DFT results

We ran transition-state theory on optB88-vdW//r²SCAN+rVV10 (no better than guessing on published processes) on the initial uptake of MoCl5 with no inhibitor on TiN(111) with a full O layer on the sites of the next N layer and one third of the O terminated by H, versus amorphous SiO<sub>2</sub> (4.1 OH/nm²) (p<sub>precursor</sub> = 10 Pa) (remark: r2SCAN+rVV10 missed its lab check on sticking probabilities; first steps on ideal surfaces, not a film's selectivity; one patch of a glass that a learned potential made; the slab has a lower form; this approach missed its lab check on selectivity; uptake on SiO2 may be too low) and found that its log₁₀ of the uptake-rate ratio of oxidized TiN to SiO<sub>2</sub> at 250 °C is 0.0, its log₁₀ of the uptake-rate ratio of oxidized TiN to SiO<sub>2</sub> at 400 °C is 0.4 and its log₁₀ of the uptake-rate ratio of oxidized TiN to SiO<sub>2</sub> at 550 °C is 1.0.